crystal	symmetry	method	result
alpha-MgCl2	R-3m	r2SCAN+rVV10	zz component of the Mg electric-field-gradient tensor in its principal axis system 0.25 ×10²¹ V/m²; EFG asymmetry (Mg) 0.00; modulus of the magnesium nuclear quadrupole coupling e²Qq/h 1.21 MHz; highest Mg NQR frequency 0.363 MHz; zz component of the Cl electric-field-gradient tensor in its principal axis system -2.23 ×10²¹ V/m²; EFG asymmetry (Cl) 0.00
LaTeO3Cl	Pnma	r2SCAN	zz component of the Cl electric-field-gradient tensor in its principal axis system 2.65 ×10²¹ V/m²; EFG asymmetry (Cl) 0.42; modulus of the chlorine nuclear quadrupole coupling e²Qq/h 5.23 MHz; highest Cl NQR frequency 2.69 MHz
CaPd5	P6/mmm	r2SCAN	zz component of the Ca electric-field-gradient tensor in its principal axis system 2.57 ×10²¹ V/m²; EFG asymmetry (Ca) 0.00; modulus of the calcium nuclear quadrupole coupling e²Qq/h 2.53 MHz; highest Ca NQR frequency 0.543 MHz
CuDy3SiSe7	P6_3	r2SCAN	zz component of the Cu electric-field-gradient tensor in its principal axis system 8.10 ×10²¹ V/m²; EFG asymmetry (Cu) 0.00; modulus of the copper nuclear quadrupole coupling e²Qq/h 43.1 MHz; highest Cu NQR frequency 21.5 MHz; zz component of the Si electric-field-gradient tensor in its principal axis system -0.66 ×10²¹ V/m²; EFG asymmetry (Si) 0.00